DFT results

LiH3NI (P21), neutral H vacancy (site 1 of 3), 24-atom cell, from the pure elements; DFT-LDA (remark: doubtful: it includes the strain energy of another functional's geometry); formation enthalpy: 3.08 eV
Ga1 Ni2 P1, (010) film, about 8 Å thick (on the ordered crystal's own axes); HISS+SOC; calculated E$_{g}$: 0.00 eV
NbSnS2Se2 (P-1); r2SCAN+D3(BJ); density of electronic states g(E) within roughly 0.4 eV on either side of the Fermi level: 0.363 states/eV per atom
MnRh5Cu2 (I4/mmm), (100) surface, 9.4 Å film; r2SCAN meta-GGA (remark: doubtful); surface energy σ: 2.29 J/m²
Al1 As4 Ga6 P3 (Cm), neutral P vacancy (VP) (site 1 of 3), 42-atom cell; HSE06 hybrid DFT (remark: doubtful: a missing or small moment may come from starting with too little spin, or none); calculated largest energy gap near the Fermi level: 0.390 eV; calculated E$_{gap}$ (HOMO-LUMO): 0.000 eV; total magnetic moment per cell: 0.000 Bohr magnetons; maximum spin magnetic moment on a single atom: 0.000 Bohr magnetons
Ga2 S1 Se1 Te1 (Cc); HSE12; absorption edge at α = 10 μm⁻¹: 3.473 eV; reflectivity at 589 nm: 19.70 %; index of refraction n for 589 nm light: 2.596; k (589 nm): 0.000; index of refraction n for 193 nm light: 2.507; k (193 nm): 1.827
As1 Ir1 Zr1 (P31m); DFT (PBEsol) (remark: doubtful: the average over energy may be far from the value at the Fermi level itself, and can even change the other way); density of electronic states g(E) within roughly 0.4 eV on either side of the Fermi level: 0.608 states/eV per atom
La3Ag3In (P-1), (010) surface, 11.2 Å film; r2SCAN+SOC; work function φ: 2.80 eV
TiTaIr2 (P4/mmm), Nb substituting for Ta, 1 in 8; DFT (PBEsol); substitution energy: 0.04 eV
Be1 P2 Rb4, (11-20) film, about 9 Å thick (on the ordered crystal's own axes), with Sn for the outermost Be; DFT (PBEsol); electron affinity (EA): 2.50 eV
B4 Mn2 Ta1 (Immm), Ga on the B site (GaB) (3-fold site), 1 in 20; HSE06 hybrid DFT (remark: doubtful: it includes the strain energy of another functional's geometry); substitution energy: 4.21 eV
Al2 As1 Ga6 P4 Sb3 (Cm); r2SCAN meta-GGA; harmonic average of the effective mass of holes over crystal directions: 0.176 m_0; Ga$_{3}$AlP$_{2}$Sb$_{2}$–Ga$_{3}$AlP$_{2}$As$_{2}$ mixing energy (Pm endmembers as reference): 6.938 meV/atom
Ba2Pd6BAs (R-3m), F substituting for B, 1 in 4; r2SCAN meta-GGA; unit cell dimension a: 6.127 Å; lattice parameter c: 18.11 Å; average distance from the dopant site to its 6 nearest neighbors: 2.667 Å; ΔV/V (per-atom volumes): 0.140 %
Cd2 Hg2 S1 Se3 (P3m1), (11$\bar{2}$0) face, 10.7 Å film; DFT-LDA (remark: doubtful: it includes the strain energy of another functional's geometry); surface energy σ: 0.37 J/m²
Ca2CdO3 (Immm); SevenNet-l3i5+D3(BJ) (machine-learned potential) (remark: without LO-TO splitting); highest-frequency Γ mode without LO–TO splitting: 407 cm⁻¹
ordered Sc$_{0.625}$In$_{0.375}$N (Pmmm), neutral Sc vacancy (VSc) (site 1 of 2), 32-atom cell, from the pure elements; MACE-MPA-0 (machine-learned potential); formation enthalpy: 6.72 eV